Calculated properties

Q: What does LAK on r2SCAN geometries give for an In atom (bonded to 5 O at 2.10 to 2.18 Å) in low-density a-InGaZnO₄ (ρ = 5.53 g/cm³) (no defects, quench #2) (remark: such values missed their lab check, which had only other elements; a learned potential made the glass)?
A: The indium-115 quadrupolar coupling C_Q is 156 MHz.